Computed values

AlInGaB3N3P3 in P3 by MS2 (remark: doubtful: it includes the strain energy of another functional's geometry) => energy of mixing ΔE_mix (reference states: Al2GaB3N3P3 and In2GaB3N3P3, both in space group P31m) -9.075 meV atom⁻¹